DFT (r2SCAN) run on non-crystalline InGaZnO4 formed by cooling at 270 kelvin per picosecond, Zn atom (with a share of the trapped electrons; neighbours O at 1.98, 2.17 and 2.20 Å; nearest metal In at 2.58 Å; 1.57 Å from the defect) at an O vacancy holding one H (charge -1; as H on metal; the missing O was bonded to 1 In, 1 Ga and 1 Zn; nearest metals Zn at 1.6 Å, In at 2.0 Å, Ga at 2.5 Å, Zn at 3.1 Å and Zn at 3.5 Å) (remark: a learned potential made the glass; it may ionize in a larger cell; metals trap two of the electrons, and in HSE06 such forms are almost never as stable as charge +1; includes a lasting rearrangement of the glass) finished: s-electron gain inside the atomic sphere vs. the same atom with no defect = 0.10